Task: estimate the r2SCAN+rVV10 result for the reaction CoCp(CO)2 → Co(C5H5)(CO)* + CO (neutral ligand's displacement) on hydroxylated m-HfO2(-111) (2.3 terminal OH nm⁻², 2.3 bridging OH nm⁻²) (1.31 nm² surface cell) (remark: its electronic state is in doubt).
Answer: transition-state interatomic distance of the Co–O bond made in the reaction 2.17 Å, d(Co–C) at the TS (bond cleaved) 1.99 Å and νi(TS), lower bound 118 cm-1